Calculated properties

compound, case, method, remark, result
"wurtzite AlN alloyed with Mg and Ta at 25% and 12.5% of the cation sites, respectively", "(0001) epitaxial film, -1% biaxial strain, alloy modeled by one Al₃₀Mg₁₂Ta₆N₄₈ SQS", r2SCAN+rVV10, -, average Born effective charge of Al perpendicular to the c axis 2.63 e; mean transverse (Born) effective charge Z*T of Al for displacement and polarization along c 2.71 e; average Born effective charge of Ta perpendicular to the c axis 3.78 e; mean transverse (Born) effective charge Z*T of Ta for displacement and polarization along c 4.42 e; average Born effective charge of Mg perpendicular to the c axis 1.82 e; mean transverse (Born) effective charge Z*T of Mg for displacement and polarization along c 2.02 e
"P42/nmc Hf₀.₅Zr₀.₅O₂ containing 12.5 cation% Al, 6.25 cation% Ti and compensating vacancies on 3.12% of O sites", "unstressed, disorder represented by a single Hf₁₃Zr₁₃Al₄Ti₂O₆₂ quasirandom cell", r2SCAN+rVV10, "the tetragonal cell is distorted, and is tetragonal only on average", mean BEC of Al 3.18 e; mean BEC of Hf 5.16 e; mean BEC of Zr 5.25 e; mean BEC of Ti 4.88 e; mean BEC of O -2.54 e